| Formula | Symmetry | Theory | Ordinary refractive index at 589 nm | c-axis refractive index at 589 nm |
|---|---|---|---|---|
| AgF₆LiTi | No. 163 | r²SCAN shifted to the HSE06 gap | 1.64 | 1.66 |